DD-r2SCANH with spin-orbit coupling gives Cu2CdSiTeSe3 (space group No. 8) a calculated bandgap energy of 1.31 eV. r2SCAN meta-GGA predicts that Sc3CoGe2 (space group No. 62) has a formation energy from the elements of -0.74 eV per atom.